Crystal, Symmetry, Functional, Remark, Energy of mixing from K3InCl6 and Cs3InCl6 in the R-3 structure [meV/atom]
Cs2KInCl6, R-3, BLYP, doubtful: the cell and its end members may not have kept one structure, -13.78